- BaZn(CO3)2 (space group R-3), electrons: HSE06 + SOC Seebeck coefficient α for a doping density of 1e+18/cm³ at 600 K -557 μV K⁻¹, Seebeck coefficient α for a doping density of 1e+19/cm³ at 600 K -360 μV K⁻¹, Seebeck coefficient α for a doping density of 1e+20/cm³ at 600 K -174 μV K⁻¹, Seebeck coefficient α for a doping density of 1e+21/cm³ at 600 K -52 μV K⁻¹